PBE0-D3(BJ)//ωB97X-D3(BJ) predicts that the product complex of the gas-phase reaction Si(CH3)3(OCH3) + Si(NH2)4 → Si(CH3)3(NHSi(NH2)3) + CH3OH (singlet; second reactant: a molecular model of an amino group; surface modeled: silicon nitride) (remark: not checked against measurements) has an enthalpy at 298 K relative to the separated reactants of -0.7 kJ/mol.

transition-state theory on r2SCAN+rVV10 predicts that the reaction Ti(NMe2)4 → Ti(NMe2)3* + NMe2* (Ti(NMe2)4 = tetrakis(dimethylamido)titanium) on clean (111) facet of Cu (at a gas pressure of 10 Pa, in a 0.88 nm² simulation cell) (remark: this method missed its lab check on sticking probabilities; crowded by its periodic images) has a log10 of the prefactor of the reaction from the adsorbed state in s⁻¹ (250 °C) of 12.2 and a log10 of the rate constant of the reaction from the adsorbed state in s⁻¹ (250 °C) of 5.9.